Calculated properties

monoclinic AgVP$_2$S$_6$ (P2/c), (010) facet, Ag termination above 2 S by r2SCAN+rVV10 → shift of the outer Ag atoms toward the vacuum, relative to the slab midplane -0.63 Å
monoclinic ZrO2 (P21/c), Ga on Zr's site next to La on Zr's site by r²SCAN → relative energy of the most stable configuration found at 4.56 Å separation (q = -2, closest pair set to zero) 0.44 eV
Ge4Se9 (Pca21), S on Se's site, site 4a at 0.18 0.54 0.81, in the growth that favours it most by r2SCAN+rVV10 with HSE06 band edges → ΔH$_f$ (E$_F$ = E$_{VBM}$ + E$_g$/2) -0.02 eV
tetragonal Al$_2$MoO$_6$ (P4$_2$/mnm), (101) facet, O termination above Al, O, O and Mo, from the bulk band edges by r²SCAN → ionisation energy 6.89 eV
Mo$_{0.65}$Mn$_{0.35}$Te$_2$ (P6$_3$/mmc), random-alloy phase by r2SCAN+rVV10 → mean absolute spin magnetic moment within Mo atomic spheres 0.37 μB, mean absolute spin magnetic moment within Mn atomic spheres 3.33 μB, mean absolute spin magnetic moment within Te atomic spheres 0.06 μB
HfO2, Fe migration by the interstitial mechanism, polar orthorhombic, charge +3, unpaired electrons: 1 by HSE06 (remark: If the spin changes on the way, to 5 unpaired electrons, the barrier in r2SCAN could be as low as 2.20 eV; If the spin changes on the way, to 5 unpaired electrons, the barrier in HSE06 could be as low as 2.04 eV; If the spin changes on the way, to 3 unpaired electrons, the barrier in r2SCAN in the smaller cell could be as low as 2.30 eV; this method missed its lab check) → migration energy along the [0 0 1] direction 3.38 eV
θ-Al2O3 (C2/m), Al vacancy by HSE06 → spin magnetic moment in the -1 charge state 2 μB, spin magnetic moment in the -2 charge state 1 μB
tetragonal Pt$_5$InP (P4/mmm), (101) facet, a half layer of Pt termination above Pt and Pt by r²SCAN → direction-averaged surface stress (tensile positive) 0.1 N/m
tetragonal PbF$_4$ (I4/mmm), (001) facet, F termination above PbF$_2$, from the bulk band edges by r2SCAN+rVV10 → E$_{vac}$ − E$_{CBM}$ 8.60 eV
BaBi6O4(PO4)4 (P-1), (001) surface, ending in Bi over O by r²SCAN → surface energy 0.54 J/m2
Y2ZnSe4 (Fd-3m), Zn on Y's site by r2SCAN+rVV10 with HSE06 band edges → E(0/1-) - E$_{VBM}$ 0.43 eV, E$_{CBM}$ - E(0/1-) 0.63 eV
monoclinic Ca$_2$MnTaO$_6$ (P2$_1$/m), (12$\bar{1}$) facet, a half layer of O termination above a half layer of O and 2 O by r2SCAN+U → surface energy 1.09 J/m2